According to r²SCAN, ScTiFeCo (space group F-43m, #216) has an Im ε_inter at ħω = 3 eV of 24 and an Im ε_inter at ħω = 5 eV of 14.
According to r²SCAN, CeHPo (space group P-6m2, #187) has a cohesion energy of 4.02 eV per atom, a crystallographic density Dx of 8.26 g/cm³ and a SOC-corrected formation energy of -1.127 eV per atom.
At the r²SCAN level, Nb3Ni2Pt3 (space group Immm, #71) shows an EFG tensor eigenvalue Vzz for Ni of -1.75 ×10²¹ V/m², a Ni-site field-gradient asymmetry parameter of 0.71, an unsigned quadrupole coupling constant (QCC) of Ni of 6.85 MHz and a frequency of the uppermost Ni NQR line of 3.70 MHz.
At the r²SCAN+rVV10 level, Fr2Ag2HfSe4 (space group C222) shows an electron effective mass for density of states calculations of 0.30 m_e, an effective density of states for electrons at T = 300 K of 4.1e+18 per cm³, a CB1–CB2 separation of 0.76 eV, a hole eff. mass of 0.93 m_e, a m*_DOS,h of 2.3 m_e and a valence band effective density of states Nv at 300 K of 8.9e+19 per cm³.